Calculated properties

C at a Σ = 7 (321)[-111] symmetric tilt boundary in BCC Mo, most stable interstitial site, one solute atom per 0.93 nm² | r²SCAN (remark: this method missed its lab check) | segregation energy from an interstitial site in bulk Mo (negative if bound): -1.85 eV
C-segregated Mo(001)/TiN(001) coincidence interface, one solute atom per 0.79 nm², matched at 8:9 surface cells, rotated by 45°, TiN strained by -0.7% and -0.7% | GGA-PBEsol (remark: not checked against measurements; an idealized interface, with no sites tried inside the TiN) | segregation energy from an interstitial site in bulk Mo (negative if bound) (most stable site): -2.29 eV
C at the Mo(110)/Ru(0001) coincidence interface, one solute atom per 1.05 nm², matched at 15:16 surface cells, rotated by 24.7°, Ru strained by 3% and 0.9% | GGA-PBEsol (remark: not checked against measurements; an idealized interface, with no sites tried inside the Ru) | segregation energy from an interstitial site in bulk Mo (negative if bound) (most stable site): -1.22 eV
interfacial O at coincident Mo(110)/w-AlN(000-1) (N-terminated), one solute atom per 0.84 nm², matched at 6:5 surface cells, rotated by 19.5°, AlN strained by 1.4% and -0.6% | r²SCAN (remark: not checked against measurements; an idealized interface, with no sites tried inside the AlN; a lower, rearranged form isn't counted) | segregation energy from an interstitial site in bulk Mo (negative if bound) (most stable site): -2.23 eV